Computed values

Compound; Symmetry; Case; Method; Remark; Result
IrZn15; P-6m2; He interstitial (He(i)); DFT (r2SCAN); sensitive to the k-mesh, for that concentration alone, with the framework broken; binding energy of one added He atom -2.83 eV
TiP2; Pnma; He interstitial (He(i)); DFT (r2SCAN); in a cell of 24 atoms; "binding energy of one added He atom -3.37 eV; volume that one added He atom takes up 7.6 Å³"
NiIr3Si2; P-4m2; He interstitial (He(i)); DFT (r2SCAN); in a cell of 12 atoms; "binding energy of one added He atom -2.39 eV; volume that one added He atom takes up 3.6 Å³"
Ba2Nb5O9; P4/mmm; interstitial He; DFT (r2SCAN); -; "binding energy of one added He atom -1.41 eV; volume that one added He atom takes up 3.1 Å³; change of the cell's net moment with one He atom added 0.00 μB"
MgNiSi2O6; C2/c; He interstitial (He(i)); DFT (r2SCAN); in a cell of 20 atoms; "binding energy of one added He atom -1.00 eV; volume that one added He atom takes up 19.5 Å³"
Th2C2S; C2/c; interstitial He; DFT (r2SCAN); -; "binding energy of one added He atom -1.47 eV; volume that one added He atom takes up 6.4 Å³; change of the cell's net moment with one He atom added 0.00 μB"
Zr6C3O2; C2/m; He interstitial (He(i)); DFT (r2SCAN); -; "binding energy of one added He atom -2.76 eV; volume that one added He atom takes up 5.1 Å³; change of the cell's net moment with one He atom added 0.00 μB"
Fe6CoSi; P4/mmm; He interstitial (He(i)); DFT (r2SCAN); -; "binding energy of one added He atom -4.91 eV; volume that one added He atom takes up 9.9 Å³; change of the cell's net moment with one He atom added 0.70 μB"
Ta5AuS; F-43m; He interstitial (He(i)); DFT (r2SCAN); -; "binding energy of one added He atom -1.03 eV; volume that one added He atom takes up 3.4 Å³; change of the cell's net moment with one He atom added 0.00 μB"
Zr3TiN4; R-3m; He interstitial (He(i)); DFT (r2SCAN); -; "binding energy of one added He atom -4.02 eV; volume that one added He atom takes up 7.2 Å³; change of the cell's net moment with one He atom added 0.00 μB"
Pd4Au3; Immm; He interstitial (He(i)); DFT (r2SCAN); -; "binding energy of one added He atom -3.29 eV; volume that one added He atom takes up 10.2 Å³; change of the cell's net moment with one He atom added 0.00 μB"
Ti6CoAs2; P-62m; interstitial He; DFT (r2SCAN); -; "binding energy of one added He atom -2.84 eV; volume that one added He atom takes up 5.0 Å³; change of the cell's net moment with one He atom added 0.28 μB"
Ni31Si12; P321; interstitial He; DFT (r2SCAN); -; "binding energy of one added He atom -3.13 eV; volume that one added He atom takes up 9.5 Å³; change of the cell's net moment with one He atom added 0.00 μB"
CaNiAl2; Cmcm; He interstitial (He(i)); DFT (r2SCAN); in a cell of 16 atoms; "binding energy of one added He atom -1.45 eV; volume that one added He atom takes up 8.5 Å³"
Zr3N; R-3c; interstitial He; DFT (r2SCAN); -; "binding energy of one added He atom -2.46 eV; volume that one added He atom takes up 5.2 Å³; change of the cell's net moment with one He atom added 0.00 μB"
Sc6N5; C2/m; He interstitial (He(i)); DFT (r2SCAN); in a cell of 22 atoms; "binding energy of one added He atom -2.39 eV; volume that one added He atom takes up 4.0 Å³"
Hf5Ge4; Pnma; He interstitial (He(i)); DFT (r2SCAN); -; "binding energy of one added He atom -2.62 eV; volume that one added He atom takes up 7.9 Å³; change of the cell's net moment with one He atom added 0.00 μB"
211 MAX phase Zr2AlC; -; He interstitial (He(i)); DFT (r2SCAN); -; "binding energy of one added He atom -1.31 eV; volume that one added He atom takes up 4.1 Å³; change of the cell's net moment with one He atom added 0.00 μB"
SrZnO2; Pnma; He interstitial (He(i)); DFT (r2SCAN); in a cell of 32 atoms; "binding energy of one added He atom -1.33 eV; volume that one added He atom takes up 7.8 Å³"
Sc3MnC3; Cmcm; interstitial He; DFT (r2SCAN); in a cell of 14 atoms; "binding energy of one added He atom -1.42 eV; volume that one added He atom takes up 4.0 Å³"
Zr2NiAl8; P4/mmm; He interstitial (He(i)); DFT (r2SCAN); -; "binding energy of one added He atom -1.71 eV; volume that one added He atom takes up 5.2 Å³; change of the cell's net moment with one He atom added 0.00 μB"
cubic Ti2C; -; He interstitial (He(i)); DFT (r2SCAN); -; "binding energy of one added He atom -2.13 eV; volume that one added He atom takes up 3.5 Å³; change of the cell's net moment with one He atom added 0.00 μB"
Zr4GaC2; Cmcm; He interstitial (He(i)); DFT (r2SCAN); -; "binding energy of one added He atom -2.18 eV; volume that one added He atom takes up 2.3 Å³; change of the cell's net moment with one He atom added 0.00 μB"
Hf4GaC2; Cmcm; interstitial He; DFT (r2SCAN); in a cell of 28 atoms; "binding energy of one added He atom -2.72 eV; volume that one added He atom takes up 2.7 Å³"
Y4C7; P21/c; He interstitial (He(i)); DFT (r2SCAN); -; "binding energy of one added He atom -1.23 eV; volume that one added He atom takes up 4.7 Å³; change of the cell's net moment with one He atom added 0.00 μB"
Y4CoGa12; Im-3m; interstitial He; DFT (r2SCAN); -; "binding energy of one added He atom -2.72 eV; volume that one added He atom takes up 14.6 Å³; change of the cell's net moment with one He atom added 0.00 μB"
Hf4N3; R3m; He interstitial (He(i)); DFT (r2SCAN); -; "binding energy of one added He atom -2.71 eV; volume that one added He atom takes up 4.2 Å³; change of the cell's net moment with one He atom added -2.31 μB"
MoP; P-6m2; interstitial He; DFT (r2SCAN); -; "binding energy of one added He atom -4.47 eV; volume that one added He atom takes up 6.7 Å³; change of the cell's net moment with one He atom added 0.00 μB"
Ti2As; I4/mmm; He interstitial (He(i)); DFT (r2SCAN); -; "binding energy of one added He atom -3.22 eV; volume that one added He atom takes up 8.7 Å³; change of the cell's net moment with one He atom added 0.00 μB"
CsCl-type RhZn; -; He interstitial (He(i)); DFT (r2SCAN); in a cell of 16 atoms; "binding energy of one added He atom -3.90 eV; volume that one added He atom takes up 9.3 Å³"
Ta5Ge3; I4/mcm; He interstitial (He(i)); DFT (r2SCAN); -; "binding energy of one added He atom -3.74 eV; volume that one added He atom takes up 6.8 Å³; change of the cell's net moment with one He atom added 0.00 μB"
Mg4Te3S; Pmm2; He interstitial (He(i)); DFT (r2SCAN); -; "binding energy of one added He atom -0.38 eV; volume that one added He atom takes up 4.2 Å³; change of the cell's net moment with one He atom added 0.00 μB"